Computed values

PBE predicts that the (010) surface plane of Pt-Ni compound PtNi2 (#11) (4.0 Å film) (remark: doubtful) has a N(E) within ~0.2 eV of E_F of 1.840 states/eV per atom. PBE gives the (0001) surface plane of platinum silicide (Pt2Si3) (#194) (18.0 Å film) a N(E) within ~0.2 eV of E_F of 0.306 states/eV per atom. PBEsol gives a WGeSi(110) slab (#107) (6.9 Å film) a N(E) within ~0.2 eV of E_F of 0.623 states/eV per atom. PBE predicts that the (100) surface of GeSi2C2Sn (I-4m2) (7.0 Å film) has a N(E) within ~0.2 eV of E_F of 0.250 states/eV per atom. r2SCAN gives a thin film exposing the (110) face of tantalum (Ta) (about 14 Å thick) a N(E) within ~0.2 eV of E_F of 1.192 states/eV per atom. PBE+D3(BJ) predicts that a sheet of Mo2VS4Se2 (Cm) (1 layer) has a N(E) within ~0.2 eV of E_F of 0.514 states/eV per atom. PBE predicts that the (100) surface plane of hafnium silicon telluride (HfSiTe) (#129) (5.5 Å film) (remark: doubtful) has a N(E) within ~0.2 eV of E_F of 0.481 states/eV per atom. BLYP predicts that a thin film exposing the (10-10) face of Ca-Li compound CaLi2 (about 11 Å thick) has a N(E) within ~0.2 eV of E_F of 0.784 states/eV per atom.